{"compound": "calcium titanate-type MgAl₂O₄", "method": "DFT-r2SCAN", "electron effective mass [electron masses]": 0.38}
{"compound": "AsCl₅", "space_group": "P6₃/mmc", "system": "with the lattice vectors of SbCl₅", "method": "MS0", "electron effective mass [electron masses]": 0.77}
{"compound": "RaCaScPO₆", "space_group": "F-43m", "method": "LAK", "electron effective mass [electron masses]": 1.39}
{"compound": "C₂₀H₁₄N₄", "space_group": "P-1", "system": "at p = 1.5 GPa", "method": "vdW-DF2", "remark": "doubtful", "electron effective mass [electron masses]": 2.08}